DFT results

Bi4Cd5Sr (space group #164), uniaxially strained by -0.5% along [11-20] | r²SCAN | average DOS within approximately ±0.2 eV of the Fermi level: 0.230 states/eV per atom | strain-induced change in total energy: 0.093 meV atom⁻¹ | applied uniaxial stress (σ > 0 for tension): -0.151 GPa
GaInCuTe4 (space group #16) | HSE06 (remark: doubtful: it includes the strain energy of another functional's geometry) | enthalpy of formation: -0.30 eV per atom
HfNb5VN7 (space group I4mm) | MACE-MPA-0 (machine-learned potential) (remark: without LO-TO splitting) | highest-frequency Γ mode without LO–TO splitting: 605 cm^-1
Pb4Mg2Se5Te (space group P-3m1), +1.2% biaxial strain in the (11-20) plane | PBEsol (remark: doubtful: the gap is so narrow that the bands may be inverted) | effective mass of electrons: 0.22 mₑ